Simulation summary

[HSE] LiCa₂VN₃ (#12): calculated minimum direct band gap = 1.82 eV